Calculated properties

* nickel ditelluride [No. 15], without spin polarization: r2SCAN+rVV10 density 6.08 g/cm³, cohesive energy 3.33 eV/atom [measured: NiTe2 (CdI2 type, P-3m1): density = 7.73 g/cm³]
* NaPtB [No. 187]: DFT-PBEsol density 7.58 g/cm³, states at Fermi level 0.30 per eV per atom
* NaPbP [No. 186]: r2SCAN+rVV10 density 5.45 g/cm³, energy above competing phases 27 meV/atom, cohesive energy 2.91 eV/atom
* KBa3S3Cl [No. 160]: vdW-DF-cx density 3.72 g/cm³, energy above competing phases 76 meV/atom
* ThPo [No. 221]: DFT-r2SCAN density 11.87 g/cm³, energy above competing phases -58 meV/atom, cohesive energy 4.96 eV/atom, states at Fermi level 0.45 per eV per atom
* LiAsSe2 [No. 9]: r2SCAN+rVV10 density 4.54 g/cm³, energy above competing phases -22 meV/atom, cohesive energy 3.16 eV/atom
* K2BrClF2 [I4mm]: r2SCAN+rVV10 density 2.12 g/cm³, energy above competing phases 77 meV/atom, cohesive energy 3.03 eV/atom
* SrSb2S4 [R-3m]: r2SCAN+rVV10 density 4.31 g/cm³, energy above competing phases 138 meV/atom, cohesive energy 3.66 eV/atom
* La4O5Se [No. 164]: DFT-r2SCAN density 6.41 g/cm³, energy above competing phases 9 meV/atom, cohesive energy 6.78 eV/atom
* RbLaSe2 [No. 166]: r2SCAN+rVV10 density 4.72 g/cm³, energy above competing phases -141 meV/atom, cohesive energy 4.70 eV/atom
* lanthanum zirconate [No. 227]: DFT-r2SCAN density 6.01 g/cm³, energy above competing phases -57 meV/atom, cohesive energy 7.36 eV/atom [measured: density = 6 g/cm³ (pyrochlore, theoretical density from XRD lattice parameter, X-ray diffraction)]
* Na2Ga2S3 [C2/m]: DFT-r2SCAN density 3.14 g/cm³, energy above competing phases -39 meV/atom, cohesive energy 3.49 eV/atom
* Ca3Sc2Ti3O12 [No. 230]: DFT-r2SCAN density 3.57 g/cm³, cohesive energy 6.67 eV/atom
* antiperovskite La3InN [Pm-3m]: DFT-r2SCAN density 6.67 g/cm³, energy above competing phases -79 meV/atom, cohesive energy 4.83 eV/atom, states at Fermi level 0.44 per eV per atom [measured: density = 6.821 g/cm³ (cubic, calculated from X-ray lattice parameter)]
* CaZnSi [No. 194]: DFT-r2SCAN density 3.51 g/cm³, energy above competing phases -54 meV/atom, cohesive energy 3.27 eV/atom, states at Fermi level 0.14 per eV per atom
* TaMoRe2 [No. 225]: DFT-r2SCAN density 17.18 g/cm³, energy above competing phases 81 meV/atom, cohesive energy 7.35 eV/atom, states at Fermi level 0.63 per eV per atom
* PI3 [R3]: r2SCAN+rVV10 density 4.32 g/cm³, energy above competing phases 9 meV/atom, cohesive energy 2.03 eV/atom [measured: PI3 (hexagonal, P63): density = 4.18 g/cm³ (X-ray density)]
* Na3MgPd2Hg4 [P4/mbm]: DFT-PBEsol density 8.65 g/cm³, states at Fermi level 0.28 per eV per atom
* cadmium iodate [No. 143]: DFT-r2SCAN density 5.34 g/cm³, cohesive energy 2.87 eV/atom [measured: Cd(IO3)2 (phase not stated): density = 6.48 g/cm³ (298 K)]
* TiSnO4 [No. 7]: DFT-r2SCAN density 5.64 g/cm³, energy above competing phases 27 meV/atom, cohesive energy 5.79 eV/atom
* CaInN [No. 186]: r2SCAN+rVV10 density 5.07 g/cm³, energy above competing phases 145 meV/atom, cohesive energy 3.87 eV/atom
* YAuSn [No. 186]: DFT-r2SCAN density 9.51 g/cm³, energy above competing phases 51 meV/atom, cohesive energy 4.51 eV/atom, states at Fermi level 0.12 per eV per atom
* Ba2NiO3 [No. 71]: DFT-r2SCAN density 6.39 g/cm³, energy above competing phases 40 meV/atom, cohesive energy 5.13 eV/atom
* scandium chloride [No. 71]: DFT-r2SCAN density 2.40 g/cm³, energy above competing phases 48 meV/atom [measured: ScCl3 (D0_5 type, R-3): density = 2.39 g/cm³]
* lead tellurite [No. 11]: r2SCAN+rVV10 density 7.56 g/cm³, energy above competing phases 45 meV/atom, cohesive energy 4.05 eV/atom [measured: PbTeO3 (cubic): density = 7.39 g/cm³ (directly measured density)]
* rock-salt lead telluride [No. 225]: r2SCAN+rVV10 density 8.13 g/cm³, energy above competing phases -282 meV/atom, cohesive energy 3.29 eV/atom [measured: density = 8.16 g/cm³ (300 K), cohesive energy = 465 kJ/mol (heats of formation)]
* Ba2As [No. 166]: r2SCAN+rVV10 density 3.69 g/cm³
* La3Si6N11 [P4bm]: DFT-r2SCAN density 4.87 g/cm³, energy above competing phases -29 meV/atom, cohesive energy 6.15 eV/atom
* RbInSb2Te4 [No. 166]: r2SCAN+rVV10 density 5.77 g/cm³, energy above competing phases 106 meV/atom, cohesive energy 2.78 eV/atom
* AlB2-type TiB2 [P6/mmm]: DFT-r2SCAN density 4.52 g/cm³, energy above competing phases -258 meV/atom, cohesive energy 6.80 eV/atom, states at Fermi level 0.12 per eV per atom [measured: density = 4.5 g/cm³ (whisker), cohesive energy = 1860 kJ/mol, or 6.426 eV per atom]
* CeThSi4 [No. 191]: DFT-PBE density 6.67 g/cm³, energy above competing phases -1 meV/atom, cohesive energy 5.45 eV/atom, states at Fermi level 0.81 per eV per atom
* Ca3B2C4N4 [No. 12]: r2SCAN+rVV10 density 2.19 g/cm³, energy above competing phases 514 meV/atom, cohesive energy 5.78 eV/atom